* monoclinic PtSn2Te8Ti (space group Cm): HSE06 hybrid DFT calculated energy gap 0.00 eV
* CdPb4SSe4 (space group I4/m), on the lattice of MgPb4SSe4: HSE06 hybrid DFT calculated energy gap 1.26 eV
* Ba2SrFe3O9 (space group P-3m1), +1.5% shear strain between [11-20] and [1-100]: HSE06 hybrid DFT calculated energy gap 0.00 eV
* monoclinic AgHgLiS4Si (space group Pc), constrained to the LiAgHgSiSe4 lattice: GGA-PBEsol calculated energy gap 0.95 eV
* C28H20N2O4 (space group C2/c), at 3 GPa: mTASK calculated energy gap 1.08 eV
* hexagonal Al3Ir (space group P6_3/mmc): HSE03 calculated energy gap 0.00 eV
* cubic RhTa (space group Pm-3m), constrained to the ScRh lattice: HSE06 hybrid DFT calculated energy gap 0.00 eV; vs observed: unstrained RhTa (phase not stated): band gap = 0 eV (a metal, no gap)
* TiSn3S7Se (space group R3m), -2% uniaxial strain along [0001]: B1WC calculated energy gap 1.28 eV